Relaxed structures from a DFT study of atomic O adsorbed on Si-terminated TaSi2(10-12) precovered with 11.8 O per nm²

They can include metastable forms and reference structures, such as a clean host or a free molecule. Learned potentials proposed many of the starting structures, and made any amorphous part.

A slab (O19Si60Ta27), relaxed in rev-vdW-DF2 with the first 45 atoms held:
106
Lattice="14.3049 0 0 -4.6427 10.6756 0 0 0 22.5" pbc="T T F"
Si 10.787 1.638 6
Si 6.519 2.264 6.038
Si -0.298 5.197 6
Si 9.74 5.822 6.038
Si 2.923 8.755 6
Si -1.344 9.381 6.038
Si 13.721 0.529 6.488
Si 2.636 4.087 6.488
Si 5.857 7.646 6.488
Ta 8.317 0.564 6.88
Si 4.068 1.101 6.86
Ta 11.538 4.123 6.88
Si 7.289 4.66 6.86
Ta 0.454 7.681 6.88
Si 10.509 8.218 6.86
Ta 0.257 3.004 7.31
Ta 3.478 6.563 7.31
Ta 6.698 10.121 7.31
Ta 1.67 0.107 7.74
Ta 4.891 3.665 7.74
Ta 8.112 7.224 7.74
Si 9.069 3.049 7.759
Si -2.015 6.607 7.759
Si 1.205 10.166 7.759
Si 12.182 1.921 8.132
Si 1.098 5.48 8.132
Si 4.319 9.038 8.132
Si 6.761 2.045 8.581
Si 2.493 2.671 8.62
Si 9.981 5.604 8.581
Si 5.714 6.229 8.62
Si -1.103 9.162 8.581
Si 8.935 9.788 8.62
Si 9.695 0.936 9.069
Si -1.389 4.494 9.069
Si 1.831 8.053 9.069
Si 0.042 1.508 9.442
Si 3.263 5.067 9.442
Si 6.483 8.625 9.442
Ta 4.291 0.971 9.461
Ta 7.512 4.53 9.461
Ta 10.733 8.088 9.461
Ta 10.536 3.411 9.891
Ta -0.548 6.97 9.891
Ta 2.672 10.528 9.891
Ta 11.924 0.512 10.311
Si 5.023 3.438 10.292
Si 8.282 7.014 10.297
Si -2.812 10.566 10.34
Ta 0.842 4.06 10.367
Ta 4.075 7.635 10.391
Si 8.205 2.313 10.738
Si 11.435 5.854 10.696
Si 0.325 9.456 10.657
Si 2.749 2.45 11.205
Si 5.986 6.07 11.216
Si 1.671 6.613 11.207
Si 9.167 9.604 11.242
Si 4.929 10.214 11.184
Si 12.74 2.985 11.348
Si 5.689 1.308 11.593
Si -2.209 8.445 11.564
Si 8.897 4.789 11.653
Ta 0.313 1.306 12.042
Ta 3.525 4.903 12.021
Ta 6.817 8.562 11.963
Si 10.266 1.933 12.112
Si -0.749 5.51 12.06
Si 2.432 9.057 12.06
Ta 6.486 3.776 12.335
Ta 9.815 7.302 12.368
Ta 3.375 0.183 12.477
Ta -0.038 7.995 12.692
Ta 7.804 0.921 12.988
Ta 11.124 4.538 12.952
Si 4.473 7.579 13.224
Si 1.275 4.233 13.349
O 8 7.363 13.38
O 1.566 0.1 13.456
O 4.777 3.849 13.503
Si 3.534 2.687 13.598
Si 5.095 9.905 13.622
O 3.246 6.495 13.726
O 6.834 9.991 13.703
O 0.444 2.808 13.838
Si 6.961 6.103 13.755
Si 12.881 0.251 13.918
Si 13.036 2.806 13.935
O 10.999 6.388 13.92
O -0.066 9.798 13.947
O 7.497 2.742 14.035
Si -3.853 9.363 14.007
Si 8.468 4.051 14.188
Si 1.634 6.856 14.225
Si -2.015 7.425 14.214
O 5.604 6.849 14.252
Si 1.556 9.559 14.313
O -1.752 4.245 14.443
O 9.992 3.868 14.564
O 6.909 0.267 14.723
O 1.255 5.285 14.668
O 12.481 1.566 14.858
O 9.168 9.933 14.861
O 7.717 5.28 14.987
O -2.744 8.664 15.04
O 1.906 8.214 15.251

A slab (O19Si60Ta27), relaxed in rev-vdW-DF2 with the first 45 atoms held:
106
Lattice="14.3049 0 0 -4.6427 10.6756 0 0 0 22.5" pbc="T T F"
Si 10.787 1.638 6
Si 6.519 2.264 6.038
Si -0.298 5.197 6
Si 9.74 5.822 6.038
Si 2.923 8.755 6
Si -1.344 9.381 6.038
Si 13.721 0.529 6.488
Si 2.636 4.087 6.488
Si 5.857 7.646 6.488
Ta 8.317 0.564 6.88
Si 4.068 1.101 6.86
Ta 11.538 4.123 6.88
Si 7.289 4.66 6.86
Ta 0.454 7.681 6.88
Si 10.509 8.218 6.86
Ta 0.257 3.004 7.31
Ta 3.478 6.563 7.31
Ta 6.698 10.121 7.31
Ta 1.67 0.107 7.74
Ta 4.891 3.665 7.74
Ta 8.112 7.224 7.74
Si 9.069 3.049 7.759
Si -2.015 6.607 7.759
Si 1.205 10.166 7.759
Si 12.182 1.921 8.132
Si 1.098 5.48 8.132
Si 4.319 9.038 8.132
Si 6.761 2.045 8.581
Si 2.493 2.671 8.62
Si 9.981 5.604 8.581
Si 5.714 6.229 8.62
Si -1.103 9.162 8.581
Si 8.935 9.788 8.62
Si 9.695 0.936 9.069
Si -1.389 4.494 9.069
Si 1.831 8.053 9.069
Si 0.042 1.508 9.442
Si 3.263 5.067 9.442
Si 6.483 8.625 9.442
Ta 4.291 0.971 9.461
Ta 7.512 4.53 9.461
Ta 10.733 8.088 9.461
Ta 10.536 3.411 9.891
Ta -0.548 6.97 9.891
Ta 2.672 10.528 9.891
Ta 11.923 0.505 10.33
Si 5.022 3.433 10.297
Ta 0.838 4.062 10.34
Si 8.278 7.006 10.284
Si -2.845 10.562 10.297
Ta 4.083 7.643 10.419
Si 8.209 2.321 10.717
Si 11.44 5.864 10.712
Si 0.349 9.447 10.706
Si 2.696 2.465 11.218
Si 5.981 6.031 11.185
Si 1.654 6.578 11.216
Si 9.168 9.59 11.209
Si 12.763 3.031 11.344
Si 4.91 10.214 11.258
Si 5.679 1.282 11.596
Si 8.89 4.818 11.607
Si -2.143 8.365 11.64
Ta 0.265 1.281 12.009
Ta 3.513 4.892 11.984
Si -0.725 5.525 12.014
Ta 6.824 8.505 11.951
Si 10.298 2.069 12.104
Si 2.449 9.099 12.186
Ta 6.517 3.768 12.332
Ta 9.8 7.324 12.348
Ta 3.271 0.212 12.356
Ta 7.884 0.966 12.933
Ta 11.101 4.561 12.929
Ta 0.055 8.051 12.902
Si 4.434 7.548 13.198
O 1.499 0.121 13.427
O 4.72 3.77 13.415
O 8.018 7.354 13.353
Si 7.026 6.04 13.731
Si 5.007 9.8 13.701
O 6.709 9.934 13.745
Si 1.731 3.728 13.77
O 3.344 6.333 13.771
Si 12.709 0.274 13.86
Si 3.781 2.434 13.888
O 0.375 2.719 13.866
Si 12.97 2.835 13.894
Si 1.654 6.423 13.926
O -0.173 9.904 13.944
O 7.623 2.815 13.965
O 10.8 6.332 14.044
Si -4.009 9.458 13.982
Si 5.575 0.471 14.127
Si 8.78 4.017 14.21
O 5.682 6.881 14.161
Si -2.403 7.52 14.278
O 12.37 4.207 14.49
O 8.937 0.292 14.573
O -0.878 7.311 14.634
O 12.331 1.6 14.774
O 1.347 5.011 14.758
O 9.016 10.012 14.829
O 7.884 5.255 14.92
O 4.784 1.666 14.996
O -3.024 8.76 15.126

A slab (O19Si60Ta27), relaxed in rev-vdW-DF2 with the first 45 atoms held:
106
Lattice="14.3049 0 0 -4.6427 10.6756 0 0 0 22.5" pbc="T T F"
Si 10.787 1.638 6
Si 6.519 2.264 6.038
Si -0.298 5.197 6
Si 9.74 5.822 6.038
Si 2.923 8.755 6
Si -1.344 9.381 6.038
Si 13.721 0.529 6.488
Si 2.636 4.087 6.488
Si 5.857 7.646 6.488
Ta 8.317 0.564 6.88
Si 4.068 1.101 6.86
Ta 11.538 4.123 6.88
Si 7.289 4.66 6.86
Ta 0.454 7.681 6.88
Si 10.509 8.218 6.86
Ta 0.257 3.004 7.31
Ta 3.478 6.563 7.31
Ta 6.698 10.121 7.31
Ta 1.67 0.107 7.74
Ta 4.891 3.665 7.74
Ta 8.112 7.224 7.74
Si 9.069 3.049 7.759
Si -2.015 6.607 7.759
Si 1.205 10.166 7.759
Si 12.182 1.921 8.132
Si 1.098 5.48 8.132
Si 4.319 9.038 8.132
Si 6.761 2.045 8.581
Si 2.493 2.671 8.62
Si 9.981 5.604 8.581
Si 5.714 6.229 8.62
Si -1.103 9.162 8.581
Si 8.935 9.788 8.62
Si 9.695 0.936 9.069
Si -1.389 4.494 9.069
Si 1.831 8.053 9.069
Si 0.042 1.508 9.442
Si 3.263 5.067 9.442
Si 6.483 8.625 9.442
Ta 4.291 0.971 9.461
Ta 7.512 4.53 9.461
Ta 10.733 8.088 9.461
Ta 10.536 3.411 9.891
Ta -0.548 6.97 9.891
Ta 2.672 10.528 9.891
Ta 11.929 0.501 10.297
Si 5.038 3.457 10.283
Si 8.242 7.011 10.311
Ta 4.06 7.627 10.297
Si -2.84 10.545 10.32
Ta 0.839 4.065 10.399
Si 8.168 2.334 10.683
Si 11.441 5.889 10.679
Si 0.317 9.448 10.697
Si 2.76 2.457 11.162
Si 4.897 10.079 11.206
Si 5.933 6.061 11.258
Si 1.721 6.622 11.259
Si 9.114 9.586 11.254
Si 12.726 2.95 11.377
Si 8.936 4.802 11.624
Si -2.182 8.409 11.59
Si 5.645 1.271 11.652
Si 10.262 1.75 11.919
Ta 0.309 1.264 12.037
Ta 3.586 4.889 11.983
Ta 6.72 8.426 12.023
Si -0.706 5.553 12.062
Si 2.455 9.078 12.051
Ta 3.277 0.224 12.424
Ta 6.535 3.759 12.356
Ta 9.766 7.322 12.363
Ta 0.024 8.021 12.828
Ta 7.893 0.977 12.876
Ta 11.192 4.656 12.95
Si 1.349 4.003 13.194
O 7.974 7.266 13.431
O 1.493 0.078 13.45
Si 3.515 2.648 13.54
O 4.769 3.794 13.465
Si 1.076 10.359 13.602
O 3.52 6.501 13.75
O 6.754 9.976 13.749
O 0.413 2.716 13.845
Si 12.82 0.24 13.882
O 11.023 6.399 13.919
Si 1.812 6.618 13.927
Si 4.93 7.471 13.901
Si 5.039 10.105 13.865
O 7.567 2.713 14.01
Si 13.032 2.863 13.959
Si 8.645 3.932 14.024
Si 7.123 5.924 14.002
Si -3.929 9.36 14.024
O -0.414 9.819 14.073
O 10.165 3.444 14.206
Si -2.024 7.478 14.257
O -1.705 4.311 14.484
O 1.397 5.102 14.462
O 6.723 0.396 14.606
O 12.408 1.59 14.776
O 4.529 8.818 14.794
O 5.86 6.494 14.874
O 9.094 9.948 14.869
O 8.221 5.164 15.015
O -2.833 8.661 15.072

A slab (O19Si60Ta27), relaxed in rev-vdW-DF2 with the first 45 atoms held:
106
Lattice="14.3049 0 0 -4.6427 10.6756 0 0 0 22.5" pbc="T T F"
Si 10.787 1.638 6
Si 6.519 2.264 6.038
Si -0.298 5.197 6
Si 9.74 5.822 6.038
Si 2.923 8.755 6
Si -1.344 9.381 6.038
Si 13.721 0.529 6.488
Si 2.636 4.087 6.488
Si 5.857 7.646 6.488
Ta 8.317 0.564 6.88
Si 4.068 1.101 6.86
Ta 11.538 4.123 6.88
Si 7.289 4.66 6.86
Ta 0.454 7.681 6.88
Si 10.509 8.218 6.86
Ta 0.257 3.004 7.31
Ta 3.478 6.563 7.31
Ta 6.698 10.121 7.31
Ta 1.67 0.107 7.74
Ta 4.891 3.665 7.74
Ta 8.112 7.224 7.74
Si 9.069 3.049 7.759
Si -2.015 6.607 7.759
Si 1.205 10.166 7.759
Si 12.182 1.921 8.132
Si 1.098 5.48 8.132
Si 4.319 9.038 8.132
Si 6.761 2.045 8.581
Si 2.493 2.671 8.62
Si 9.981 5.604 8.581
Si 5.714 6.229 8.62
Si -1.103 9.162 8.581
Si 8.935 9.788 8.62
Si 9.695 0.936 9.069
Si -1.389 4.494 9.069
Si 1.831 8.053 9.069
Si 0.042 1.508 9.442
Si 3.263 5.067 9.442
Si 6.483 8.625 9.442
Ta 4.291 0.971 9.461
Ta 7.512 4.53 9.461
Ta 10.733 8.088 9.461
Ta 10.536 3.411 9.891
Ta -0.548 6.97 9.891
Ta 2.672 10.528 9.891
Ta 11.917 0.506 10.297
Si 5.02 3.439 10.293
Ta 0.841 4.078 10.339
Si 8.268 7.021 10.298
Si -2.853 10.565 10.292
Ta 4.067 7.622 10.369
Si 8.205 2.324 10.722
Si 11.435 5.88 10.704
Si 0.334 9.45 10.708
Si 2.698 2.473 11.207
Si 12.76 3.005 11.233
Si 5.973 6.056 11.214
Si 1.653 6.6 11.206
Si 9.157 9.6 11.229
Si 4.921 10.197 11.176
Si 5.68 1.261 11.645
Si -2.149 8.358 11.637
Si 8.899 4.81 11.654
Ta 0.26 1.297 12.017
Ta 3.513 4.923 11.966
Ta 6.801 8.56 11.965
Si 10.277 1.946 12.078
Si -0.787 5.505 12.065
Si 2.478 9.03 12.124
Ta 3.237 0.216 12.35
Ta 6.489 3.778 12.327
Ta 9.785 7.325 12.356
Ta 7.873 0.94 12.924
Ta 11.121 4.511 12.893
Ta 0.063 8.063 12.897
Si 4.478 7.563 13.211
O 1.484 0.107 13.42
O 4.691 3.772 13.402
O 7.976 7.365 13.374
Si 5.045 9.902 13.636
Si 1.652 3.776 13.662
O 3.338 6.359 13.742
O 6.779 10.029 13.674
Si 3.659 2.499 13.844
O 0.32 2.749 13.794
Si 6.963 6.086 13.773
Si 12.772 0.364 13.884
Si 12.89 2.977 13.893
Si 1.657 6.451 13.915
O 7.571 2.773 14.003
O 10.879 6.294 14.016
Si -4.027 9.447 14.011
O -0.286 9.864 14.01
Si 5.288 0.516 14.202
Si 8.552 4.067 14.186
O 5.617 6.862 14.271
Si -2.393 7.526 14.26
O 6.822 0.314 14.58
O 10.072 3.855 14.585
O -0.873 7.283 14.619
O 1.321 5.026 14.713
O 12.371 1.689 14.804
O 9.034 10.067 14.869
O 4.549 1.719 15.048
O 7.791 5.291 14.984
O -3.02 8.745 15.136

A slab (O19Si60Ta27), relaxed in rev-vdW-DF2 with the first 45 atoms held:
106
Lattice="14.3049 0 0 -4.6427 10.6756 0 0 0 22.5" pbc="T T F"
Si 10.787 1.638 6
Si 6.519 2.264 6.038
Si -0.298 5.197 6
Si 9.74 5.822 6.038
Si 2.923 8.755 6
Si -1.344 9.381 6.038
Si 13.721 0.529 6.488
Si 2.636 4.087 6.488
Si 5.857 7.646 6.488
Ta 8.317 0.564 6.88
Si 4.068 1.101 6.86
Ta 11.538 4.123 6.88
Si 7.289 4.66 6.86
Ta 0.454 7.681 6.88
Si 10.509 8.218 6.86
Ta 0.257 3.004 7.31
Ta 3.478 6.563 7.31
Ta 6.698 10.121 7.31
Ta 1.67 0.107 7.74
Ta 4.891 3.665 7.74
Ta 8.112 7.224 7.74
Si 9.069 3.049 7.759
Si -2.015 6.607 7.759
Si 1.205 10.166 7.759
Si 12.182 1.921 8.132
Si 1.098 5.48 8.132
Si 4.319 9.038 8.132
Si 6.761 2.045 8.581
Si 2.493 2.671 8.62
Si 9.981 5.604 8.581
Si 5.714 6.229 8.62
Si -1.103 9.162 8.581
Si 8.935 9.788 8.62
Si 9.695 0.936 9.069
Si -1.389 4.494 9.069
Si 1.831 8.053 9.069
Si 0.042 1.508 9.442
Si 3.263 5.067 9.442
Si 6.483 8.625 9.442
Ta 4.291 0.971 9.461
Ta 7.512 4.53 9.461
Ta 10.733 8.088 9.461
Ta 10.536 3.411 9.891
Ta -0.548 6.97 9.891
Ta 2.672 10.528 9.891
Ta 11.919 0.512 10.325
Si 4.992 3.44 10.293
Ta 0.831 4.047 10.297
Si 8.265 7.016 10.296
Si -2.849 10.571 10.293
Ta 4.068 7.638 10.379
Si 8.233 2.322 10.686
Si 11.457 5.858 10.716
Si 0.343 9.437 10.688
Si 5.964 6.056 11.175
Si 1.667 6.535 11.177
Si 9.142 9.597 11.239
Si 4.918 10.219 11.215
Si 2.703 2.486 11.291
Si 12.771 3.029 11.33
Si 5.703 1.276 11.556
Si 8.922 4.807 11.628
Si -2.127 8.39 11.623
Ta 0.288 1.304 12.008
Si -0.724 5.514 12.019
Ta 6.773 8.495 12.018
Si 10.339 1.937 12.079
Ta 3.491 4.868 12.063
Si 2.412 9.16 12.169
Ta 3.315 0.19 12.329
Ta 6.517 3.786 12.284
Ta 9.829 7.313 12.333
Ta 7.887 1.039 12.843
Ta 0.068 8.029 12.901
Ta 11.122 4.553 12.974
Si 4.31 7.711 13.157
O 1.53 0.142 13.412
O 8.08 7.337 13.368
O 4.828 3.776 13.493
Si 6.968 6.108 13.658
Si 4.915 9.99 13.738
O 6.683 9.984 13.733
Si 12.711 0.296 13.838
Si 3.984 2.366 13.826
O 0.447 2.763 13.82
Si 1.666 6.322 13.794
O 3.376 6.405 13.8
Si 5.508 0.504 13.949
Si 13.065 2.843 13.888
O 5.73 7.169 13.937
Si -3.984 9.477 13.946
O -0.2 9.871 13.933
O 7.538 2.733 14.04
Si 1.79 3.786 13.998
O 10.907 6.378 14.001
Si 8.441 4.091 14.19
Si -2.31 7.552 14.302
O -1.741 4.272 14.418
O 9.965 3.929 14.575
O -0.788 7.361 14.689
O 12.386 1.631 14.774
O 9.02 10.003 14.78
O 2.806 2.8 14.891
O 1.318 5.105 14.88
O 7.623 5.303 14.969
O -2.993 8.787 15.097

A slab (O18Si60Ta27), relaxed in rev-vdW-DF2 with the first 45 atoms held:
105
Lattice="14.3049 0 0 -4.6427 10.6756 0 0 0 22.5" pbc="T T F"
Si 10.787 1.638 6
Si 6.519 2.264 6.038
Si -0.298 5.197 6
Si 9.74 5.822 6.038
Si 2.923 8.755 6
Si -1.344 9.381 6.038
Si 13.721 0.529 6.488
Si 2.636 4.087 6.488
Si 5.857 7.646 6.488
Ta 8.317 0.564 6.88
Si 4.068 1.101 6.86
Ta 11.538 4.123 6.88
Si 7.289 4.66 6.86
Ta 0.454 7.681 6.88
Si 10.509 8.218 6.86
Ta 0.257 3.004 7.31
Ta 3.478 6.563 7.31
Ta 6.698 10.121 7.31
Ta 1.67 0.107 7.74
Ta 4.891 3.665 7.74
Ta 8.112 7.224 7.74
Si 9.069 3.049 7.759
Si -2.015 6.607 7.759
Si 1.205 10.166 7.759
Si 12.182 1.921 8.132
Si 1.098 5.48 8.132
Si 4.319 9.038 8.132
Si 6.761 2.045 8.581
Si 2.493 2.671 8.62
Si 9.981 5.604 8.581
Si 5.714 6.229 8.62
Si -1.103 9.162 8.581
Si 8.935 9.788 8.62
Si 9.695 0.936 9.069
Si -1.389 4.494 9.069
Si 1.831 8.053 9.069
Si 0.042 1.508 9.442
Si 3.263 5.067 9.442
Si 6.483 8.625 9.442
Ta 4.291 0.971 9.461
Ta 7.512 4.53 9.461
Ta 10.733 8.088 9.461
Ta 10.536 3.411 9.891
Ta -0.548 6.97 9.891
Ta 2.672 10.528 9.891
Ta 11.92 0.511 10.314
Si 5.032 3.44 10.284
Si 8.277 7.011 10.299
Si -2.824 10.552 10.326
Ta 0.841 4.076 10.42
Ta 4.072 7.622 10.385
Si 8.2 2.317 10.735
Si 11.438 5.858 10.702
Si 0.34 9.442 10.681
Si 2.752 2.447 11.167
Si 5.991 6.062 11.209
Si 1.672 6.635 11.228
Si 9.148 9.577 11.223
Si 4.915 10.207 11.186
Si 12.72 2.979 11.347
Si 5.68 1.313 11.574
Si -2.177 8.416 11.592
Si 8.899 4.791 11.656
Ta 0.278 1.271 12.029
Ta 3.561 4.899 12
Ta 6.793 8.547 11.965
Si 10.25 1.951 12.116
Si -0.772 5.582 12.072
Si 2.479 9.053 12.107
Ta 6.487 3.772 12.334
Ta 9.822 7.3 12.361
Ta 3.322 0.215 12.456
Ta 0.027 8.097 12.815
Ta 7.778 0.926 12.974
Ta 11.13 4.542 12.964
Si 1.3 3.947 13.184
Si 4.411 7.586 13.208
O 1.514 0.08 13.428
O 8 7.363 13.378
Si 3.514 2.657 13.542
O 4.755 3.833 13.485
Si 5.02 9.9 13.637
Si 6.947 6.116 13.743
O 6.774 9.962 13.701
O 0.374 2.656 13.827
O 3.254 6.435 13.791
Si 12.821 0.214 13.902
Si 12.975 2.778 13.934
O 11.001 6.389 13.932
O -0.24 9.929 13.918
O 7.493 2.762 14.037
Si 1.57 6.575 13.982
Si -3.9 9.351 14.005
Si 8.459 4.071 14.198
O 5.594 6.887 14.213
Si -2.043 7.459 14.216
O 6.715 0.304 14.533
O -1.756 4.225 14.461
O 1.208 5.037 14.458
O 9.98 3.904 14.585
O 12.406 1.531 14.832
O 9.119 9.919 14.857
O 7.684 5.293 14.988
O -2.79 8.678 15.054
Si 0.899 10.073 15.23
